Simulation summary

RPA@PBEsol//r²SCAN+rVV10 run on Mo(CO)6 on the chlorinated monoclinic HfO2 (-111) surface (Cl: 2.3 terminal, 6.9 bridging per nm²), coverage 0.76 per nm², intact (remark: not checked against measurements) finished: electronic adsorption energy ΔE_ads, exothermic negative = -0.42 eV
r²SCAN run on Pd at the bcc Mo Σ19 (116)[1-10] symmetric tilt boundary, one solute atom per 0.61 nm² (remark: only its sign was checked against measurements) finished: free-surface minus interface segregation energy per solute atom (Rice-Wang, negative = embrittling), with the solute at its as-cleaved surface site = -0.62 eV, change in ideal work of separation per area, solute remaining where cleavage leaves it = -0.16 J/m²
r²SCAN on HSE06 geometries run on zinc blende gallium monoarsenide (F-43m), antisite As on the Ga sublattice neighboring an O atom occupying an As lattice site, charge 0, spin 1/2, about C3v symmetry, nucleus: Ga with 4 As at 2.45 to 2.49 Å, 6.82 Å from the atom with the most spin, mean of 6 alike (remark: this charge is never the stable one; the cell is far too small for this state) finished: spin density integrated over the atom's Voronoi cell = 0.014 electrons
r²SCAN+rVV10 + transition-state theory with a kT/h prefactor run on interfacial Si dangling bond (O₂Si back-bonds) at the Si(001)/SiO2 interface, structural model 2, 0.9 Å into the amorphous SiO2 from interface 1, total charge 0, reaction: Si-H + NH3 → Si-NH2 + H2 (remark: one path at one site in one model; not checked against measurements) finished: log10 of the ZPE-corrected forward rate constant in s⁻¹ at 125 °C = -0.1, log10 of the ZPE-corrected forward rate constant in s⁻¹ at 400 °C = 5.5, log10 kr (s⁻¹, ZPE-corrected, T = 125 °C) = 3.9, log10 kr (s⁻¹, ZPE-corrected, T = 400 °C) = 7.8
r²SCAN ΔSCF on r²SCAN+rVV10 geometries run on α-cristobalite SiO2(101) with 4.9 single silanols per nm², surface O atom (bonded to Si, and to Fe of the adsorbate; 0.3 Å below the adsorbate-free surface's top heavy atom) beside the adsorbed product of the step O-Fe(C5H5)* + H2O → O-Fe(OH)* + CpH (earlier: FeCp2 binds at O-H and loses Cp as CpH), coverage 0.61 per nm² (remark: its lab check passed, but had no case like this; the product may have lower forms) finished: O 1s CLS in the initial-state approximation, relative to the substrate peak = -1.21 eV
DD-PBE0 on HSE06 geometries run on hafnium zirconate (HfZrO4) (Pc), F atom occupying an O lattice site neighboring a Ti atom occupying a Hf lattice site, polar orthorhombic phase, Hf and Zr in alternate (001) planes, charge -1, spin 1, on the O site with 2 Hf and 1 Zr at a mean 2.11 Å, about C1 symmetry, nucleus: Hf with 7 O at 2.06 to 2.29 Å, 3.5 Å from the atom with the most spin (remark: hardly checked against measurements for such a metal; the isotropic part lacks core polarization) finished: ¹⁷⁷Hf Fermi contact hyperfine interaction = 3.01 MHz, ¹⁷⁷Hf anisotropic hyperfine parameter b (A∥ = a + 2b) = 0.13 MHz
PBEsol on rescaled r²SCAN geometries run on TiSi2 (Cmcm), free-standing 1.07 nm thick (001) film, 6 atomic layers (remark: this method missed its lab check on elements' work functions) finished: work function = 4.51 eV
HISS run on interstitial O near the interface of SiO2 on the polar faces of Al0.25Ga0.75N, 2.4 Å into the Al0.25Ga0.75N from interface 2, the N face, (000-1), of Al0.25Ga0.75N against SiO2, bonded to 2 Al + 2 Ga at charge +2, bonded to 2 Al + 1 Ga at charge -2, Fermi level at the VBM of Al0.25Ga0.75N, against O2 molecules (remark: one site in one model; not checked against measurements) finished: formation energy, charge state 0 = 0.39 eV, formation energy, charge state -1 = 3.71 eV